formula	system	method	remark	initial-state chemical shift of the Ga 1s binding energy from its mean in the defect-free film [eV]	initial-state chemical shift of the Ga 1s XPS binding energy from the same atom's defect-free value [eV]
amorphous In-Ga oxide (In:Ga = 1:5)	Ga atom (bonded to 4 O; to 5 O without the defect; 2.16 Å from the defect) at an O vacancy holding one H (charge +1; as H on metal; the missing O was bonded to 3 Ga; nearest metals Ga at 1.8 Å, Ga at 1.9 Å, Ga at 2.2 Å, Ga at 3.6 Å and Ga at 3.8 Å)	r²SCAN	not checked against measurements; a learned potential made the glass; without the cell's charged background, about 0.2 eV higher per unit of positive charge; with the core hole its sign may differ	0.34	0.52